Mo(CO)6 adsorbed on a full inhibitor layer of ethanol (bound by EtOH → C2H5O* + ½ H2; 6.7 per nm²), less one molecule per cell, on clean TiN(100) (1.78 nm² supercell) was studied in rev-vdW-DF2//r2SCAN+rVV10 (remark: not checked against measurements), where its adsorption energy for molecular (undissociated) adsorption, negative if favorable equals -0.45 eV. The reaction CoCp(CO)2 → Co(C5H5)(CO)* + CO (CoCp(CO)2 = dicarbonyl(cyclopentadienyl)cobalt) at a full inhibitor layer of bis(dimethylamino)dimethylsilane (bound by SiMe2(NMe2)2 + H* → SiC4H12N* + C2H7N; 2.1 per nm²) on a-SiO2 (4.1 OH/nm²) (lateral cell area 1.45 nm², under 10 Pa of gas) was studied in transition-state theory on rev-vdW-DF2//r2SCAN+rVV10 (remark: not checked against measurements; its electronic state is in doubt; one patch of a glass that a learned potential made; the slab has a lower form; with estimated vibrations), where its log10 of the net rate per site in s⁻¹ at 150 °C, ignoring competing reactions equals -22.0, its log10 of the net rate per site in s⁻¹ at 250 °C, ignoring competing reactions equals -17.9 and its log10 of the net rate per site in s⁻¹ at 350 °C, ignoring competing reactions equals -15.0.